bond cleavage in CH₃OH* to yield CH₃O* and H* on Rh(111) with an acetylacetonate adlayer of 1.3 ligands nm⁻², 1.57 nm² cell, acac: acetylacetonate by harmonic transition-state theory on r²SCAN+rVV10//rev-vdW-DF2 (remark: the same calculation in rev-vdW-DF2 missed its lab check on clean surfaces' barriers; any barrier to entering the layer is left out; the slab's lower magnetic state isn't used) → log10 of the reactive uptake coefficient at 300 °C, excluding site blocking by the layer -2.0
reaction Ni(EtCp)2* → Ni(EtCp)* + (EtCp)* on Ni/Si-terminated NiSi(111) precovered with 2.6 N(CH3)2 per nm², lateral cell area: 1.54 nm² by harmonic transition-state theory on r²SCAN+rVV10//rev-vdW-DF2 (remark: the same calculation in rev-vdW-DF2 missed its lab check on clean surfaces' barriers; a lower path may have been missed; any barrier to entering the layer is left out; only an estimate, as no saddle converged; may be too fast, as any rise to the separated fragments isn't counted) → log10 of the reactive uptake coefficient at 300 °C, excluding site blocking by the layer -6.6
dissociation of adsorbed RuOF₄ into adsorbed RuOF₃ and F on Al-precovered Ru(0001) (13.8 Al atoms per nm²), lateral cell area: 1.02 nm² by harmonic transition-state theory on rev-vdW-DF2 (remark: this method missed its lab check on clean surfaces' barriers; may be too fast, as any rise to the separated fragments isn't counted; further bonds break past the saddle) → log₁₀ of the surface reaction probability per collision from the gas phase at 300 °C 0.0
the reaction (CH3)2NNH2* → N(CH3)2* + NH2* on Mo(110) precovered with 5.3 I per nm², 1.12 nm² cell by harmonic transition-state theory on rev-vdW-DF2 (remark: this method missed its lab check on clean surfaces' barriers; the barrier may be too high, as the path starts above the reactants' lowest state; the layer rearranges into a higher form than its reference, and a lower one may exist; any barrier to entering the layer is left out; may be too fast, as any rise to the separated fragments isn't counted) → log10 of the reactive uptake coefficient at 300 °C, excluding site blocking by the layer -3.9